Compound  System  Functional  Remark  Stretched Si-Cl bond length in the TS geometry (bond breaking) [angstrom]  TS imaginary mode frequency with a frozen slab (absolute value) [1/cm]  Bader charge on the adsorbate in the transition state (net) [e]  ZPE correction to Ea,fwd [eV]
breakup of surface-bound SiCl2 into an adsorbed SiCl fragment and one chlorine adatom on the scandium/silicon-terminated (010) face of ScSi (c the shortest axis, b the longest)  -  rev-vdW-DF2  the saddle is mainly another motion than the bond's breaking  2.60  39  -1.49  -0.01
SiH2Cl2* → SiH2Cl* + Cl*, Co/Si-terminated CoSi(100), 2.6 acac nm⁻² precoverage  1.56 nm² cell, acac: acetylacetonate  rev-vdW-DF2  the barrier may be too low, as DFT didn't follow the whole path  2.62  61  -0.54  -0.05